{"compound": "NbCo3Al2", "space_group": "P4/mmm", "method": "HSE06", "lowest optical-branch frequency at the BZ center (negative for an imaginary mode) [cm⁻¹]": 140.6}
{"compound": "Cu2AlBS4", "space_group": "I-4", "system": "-0.8% biaxial strain in the (001) plane", "method": "PBEsol", "lowest optical-branch frequency at the BZ center (negative for an imaginary mode) [cm⁻¹]": 91.25}
{"compound": "Mo3AlGa2Sb3", "space_group": "Fmm2", "system": "-2.4% biaxial strain in the (100) plane, other dimensions held", "method": "PET-OMAD-S (machine-learned potential)", "lowest optical-branch frequency at the BZ center (negative for an imaginary mode) [cm⁻¹]": 107.0}
{"compound": "Sr2Ca4TeSe5", "space_group": "C2", "method": "r2SCAN", "lowest optical-branch frequency at the BZ center (negative for an imaginary mode) [cm⁻¹]": 83.75}
{"compound": "BaBO3", "space_group": "P1", "method": "SevenNet-0 (machine-learned potential)", "lowest optical-branch frequency at the BZ center (negative for an imaginary mode) [cm⁻¹]": 49.80}
{"compound": "Sn7Ge3PbSi", "space_group": "P3m1", "system": "at 1.5 GPa", "method": "PBEsol", "lowest optical-branch frequency at the BZ center (negative for an imaginary mode) [cm⁻¹]": 22.87}
{"compound": "Cu3AlS4", "space_group": "I-42m", "system": "+2.25% uniaxial strain along [001]", "method": "r2SCAN", "lowest optical-branch frequency at the BZ center (negative for an imaginary mode) [cm⁻¹]": 97.27}
{"compound": "SnGe2Sb2Te6", "space_group": "R3m", "system": "at 2 GPa", "method": "rVV10", "lowest optical-branch frequency at the BZ center (negative for an imaginary mode) [cm⁻¹]": 28.56}
{"compound": "Nb2V2GeSi", "space_group": "P4mm", "method": "r2SCAN", "lowest optical-branch frequency at the BZ center (negative for an imaginary mode) [cm⁻¹]": 124.8}
{"compound": "Zr2AuP", "space_group": "Amm2", "method": "HSE06", "lowest optical-branch frequency at the BZ center (negative for an imaginary mode) [cm⁻¹]": 106.2}
{"compound": "AuCu2In", "space_group": "P4/mmm", "method": "PET-OMAD-S (machine-learned potential)", "lowest optical-branch frequency at the BZ center (negative for an imaginary mode) [cm⁻¹]": 59.07}
{"compound": "MgCd5S6", "space_group": "C222", "method": "PBEsol", "lowest optical-branch frequency at the BZ center (negative for an imaginary mode) [cm⁻¹]": 51.15, "mean high-frequency relative permittivity": 5.861, "static refractive index n(0) averaged over directions": 2.421}
{"compound": "Ba3Sc2ZrO9", "space_group": "P-3m1", "system": "+4.5% biaxial strain in the (11-20) plane, other dimensions held", "method": "MACE-MPA-0 (machine-learned potential)", "lowest optical-branch frequency at the BZ center (negative for an imaginary mode) [cm⁻¹]": 48.06}
{"compound": "RbHS", "space_group": "Cmcm", "system": "at 1.5 GPa", "method": "r2SCAN", "lowest optical-branch frequency at the BZ center (negative for an imaginary mode) [cm⁻¹]": 54.76, "mean high-frequency relative permittivity": 2.868, "static refractive index n(0) averaged over directions": 1.693}
{"compound": "TaNbSiC3", "space_group": "P3m1", "system": "on the lattice of TaCrSiC3", "method": "HSE06", "lowest optical-branch frequency at the BZ center (negative for an imaginary mode) [cm⁻¹]": 65.75}
{"compound": "Cs2HgIBr3", "space_group": "Immm", "method": "LDA", "lowest optical-branch frequency at the BZ center (negative for an imaginary mode) [cm⁻¹]": 10.11}
{"compound": "CdInNO", "space_group": "Pmc21", "system": "on the lattice of ZnInNO", "method": "PBEsol+U+D4", "lowest optical-branch frequency at the BZ center (negative for an imaginary mode) [cm⁻¹]": 18.71}
{"compound": "LiOsF6", "space_group": "P312", "method": "HSE06", "lowest optical-branch frequency at the BZ center (negative for an imaginary mode) [cm⁻¹]": 119.7}
{"compound": "Nb8Ag", "space_group": "I4/mmm", "system": "+1% biaxial strain in the (001) plane", "method": "r2SCAN", "lowest optical-branch frequency at the BZ center (negative for an imaginary mode) [cm⁻¹]": 99.49}
{"compound": "NaAgPtBr6", "space_group": "P312", "method": "SevenNet-0 (machine-learned potential)", "lowest optical-branch frequency at the BZ center (negative for an imaginary mode) [cm⁻¹]": 21.47}
{"compound": "Ag4ZrTe3S", "space_group": "Cm", "method": "r2SCAN", "lowest optical-branch frequency at the BZ center (negative for an imaginary mode) [cm⁻¹]": 33.05}
{"compound": "TiWPtAl3", "space_group": "Amm2", "system": "-3% uniaxial strain along [010], other dimensions held", "method": "r2SCAN", "lowest optical-branch frequency at the BZ center (negative for an imaginary mode) [cm⁻¹]": 116.5}
{"compound": "KLaIn2Br6", "space_group": "R3", "method": "r2SCAN", "lowest optical-branch frequency at the BZ center (negative for an imaginary mode) [cm⁻¹]": 33.39, "mean high-frequency relative permittivity": 3.431, "static refractive index n(0) averaged over directions": 1.852, "birefringence (ne − no)": -0.034}
{"compound": "ZrPtSe3Te", "space_group": "P3m1", "method": "rVV10", "lowest optical-branch frequency at the BZ center (negative for an imaginary mode) [cm⁻¹]": 26.71}
{"compound": "Sc2GaAl2N5", "space_group": "R3m", "system": "on the lattice of Sc2InAl2N5", "method": "r2SCAN", "lowest optical-branch frequency at the BZ center (negative for an imaginary mode) [cm⁻¹]": 84.13, "mean high-frequency relative permittivity": 7.478, "static refractive index n(0) averaged over directions": 2.735}
{"compound": "titanium monoselenide", "space_group": "P63/mmc", "method": "PBEsol", "lowest optical-branch frequency at the BZ center (negative for an imaginary mode) [cm⁻¹]": 174.6}
{"compound": "Cd5Sn3Se8", "space_group": "R-3m", "system": "+3% biaxial strain in the (0001) plane, other dimensions held", "method": "PBEsol", "lowest optical-branch frequency at the BZ center (negative for an imaginary mode) [cm⁻¹]": 26.79}
{"compound": "CdMgS2", "space_group": "Pmn21", "method": "r2SCAN+D3(BJ)", "lowest optical-branch frequency at the BZ center (negative for an imaginary mode) [cm⁻¹]": 48.95, "mean high-frequency relative permittivity": 4.517, "static refractive index n(0) averaged over directions": 2.125}
{"compound": "In2GaAlAs4", "space_group": "I-4", "method": "r2SCAN", "lowest optical-branch frequency at the BZ center (negative for an imaginary mode) [cm⁻¹]": 65.89, "directionally averaged lattice thermal conductivity κL at 300 K [W/(m K)]": 17.60, "κL (⊥ c, 300 K) [W/(m K)]": 18.04, "κL along the c axis at 300 K [W/(m K)]": 16.72, "average κL at 300 K (isotopically pure) [W/(m K)]": 17.66}
{"compound": "RbNa3Te2", "space_group": "P-3m1", "system": "on the lattice of RbAg3Te2", "method": "HSE06", "lowest optical-branch frequency at the BZ center (negative for an imaginary mode) [cm⁻¹]": -109.6}
{"compound": "titanium nitride", "space_group": "P-62m", "method": "SevenNet-0 (machine-learned potential)", "lowest optical-branch frequency at the BZ center (negative for an imaginary mode) [cm⁻¹]": 85.43}
{"compound": "antiperovskite Gd3AlC", "method": "HSEsol", "lowest optical-branch frequency at the BZ center (negative for an imaginary mode) [cm⁻¹]": 67.09}